HISS+SOC run on K2NbCl6(0001) surface (P-3m1), 11.3 Å film finished: density of states within about 0.2 eV of the Fermi level = 0.570 states/eV per atom
DFT-HSE06 run on Ni4Zn(10-11) surface (R-3m), 8.6 Å film (remark: doubtful: the cells may be in different spin or electronic states, so their differences needn't come from the stated change) finished: density of states within about 0.2 eV of the Fermi level = 0.292 states/eV per atom, spin polarisation near the Fermi level = -20.65 %, largest spin moment on one atom = 0.971 μB
DFT-PBEsol run on V3W3Mo2 (Immm) finished: density of states within about 0.2 eV of the Fermi level = 0.543 states/eV per atom, shear modulus (Hill average) = 104.9 GPa, Young's modulus (Hill average) = 278.4 GPa, Poisson's ratio (Hill average) = 0.327, longitudinal speed of sound in a polycrystal = 5.636 km/s, transverse speed of sound in a polycrystal = 2.856 km/s
DFT-r2SCAN run on Pt5Zn(101) surface (P4/mmm), 10.7 Å film (remark: doubtful) finished: density of states within about 0.2 eV of the Fermi level = 1.062 states/eV per atom
DFT-r2SCAN run on W2Si(010) surface (Fddd), 8.4 Å film finished: density of states within about 0.2 eV of the Fermi level = 0.677 states/eV per atom
DFT-PBEsol run on fcc RuH(110) surface, 5.6 Å film finished: density of states within about 0.2 eV of the Fermi level = 0.757 states/eV per atom
DFT-PBEsol run on Ta3W2Mo(110) surface (P4/mmm), 6.8 Å film finished: density of states within about 0.2 eV of the Fermi level = 0.970 states/eV per atom
DFT-PBEsol run on Ta5Mo3(110) surface (P4/mmm), 4.5 Å film finished: density of states within about 0.2 eV of the Fermi level = 1.272 states/eV per atom
DFT-r2SCAN run on RhGaO4(100) surface (I4_1md), 9.5 Å film finished: density of states within about 0.2 eV of the Fermi level = 0.835 states/eV per atom
DFT-HSE06 run on Co3Cu (P4/mmm), (110) surface, 7.0 Å film (remark: doubtful: the cells may be in different spin or electronic states, so their differences needn't come from the stated change) finished: density of states within about 0.2 eV of the Fermi level = 0.236 states/eV per atom, spin polarisation near the Fermi level = -6.53 %, largest spin moment on one atom = 2.240 μB
DFT (LDA) run on TaMoTe4 (Pmn21), sheet, 1 layer finished: density of states within about 0.2 eV of the Fermi level = 0.348 states/eV per atom
DFT-HSE06 run on Hf3C2 (R-3m), (11-20) surface, 8.2 Å film finished: density of states within about 0.2 eV of the Fermi level = 0.418 states/eV per atom
DFT-PBEsol run on SrPtSb(11-20) surface (P-6m2), 9.0 Å film finished: density of states within about 0.2 eV of the Fermi level = 0.707 states/eV per atom
vdW-DF2 run on Sc2Co2Zn (Immm), (100) surface, 11.8 Å film finished: density of states within about 0.2 eV of the Fermi level = 0.741 states/eV per atom
DFT-r2SCAN run on Rh4NiZn, (100)-oriented film, about 13 Å thick (on the ordered crystal's own axes) finished: density of states within about 0.2 eV of the Fermi level = 1.477 states/eV per atom
DFT-HSE06 run on CuAl2-type Ta2Ni(100) surface, 6.2 Å film finished: density of states within about 0.2 eV of the Fermi level = 0.581 states/eV per atom